rev-vdW-DF2 run on CH2CCH on Ir(211) finished: shortest bond from adsorbate C to surface Ir = 2.06 Å, longest C-H bond length within the adsorbate = 1.10 Å, longest C-C bond length within the adsorbate = 1.45 Å